Calculated properties

According to RPBE on rescaled rev-vdW-DF2 geometries, one ruthenium atom incorporated on the molybdenum sublattice of tetragonal MoSi2 at 3.1 Å below the silicon-terminated (112) face (remark: the same calculation in rev-vdW-DF2 missed its lab check on pure metals) has a ΔE_sub (Ru from Ru(s), Mo to Mo(s)) of -0.10 eV and an E_seg (vs. equivalent site 5.0 Å deep, negative when this site is preferred) of -0.14 eV.

At the BEEF-vdW on rescaled rev-vdW-DF2 geometries level, O in place of one Si atom in the top plane of the Si-terminated IrSi(011) surface (axes b < a < c, O relaxes off the site) (remark: the same calculation in rev-vdW-DF2 missed its lab check on pure metals; a whole plane shifted sideways, so it may depend on the slab's size) shows an E_sub (O from H2O(g) − H2(g), Si to Si(s)) of 2.73 eV and an E_seg (vs. equivalent site 4.5 Å deep, negative when this site is preferred) of -2.04 eV.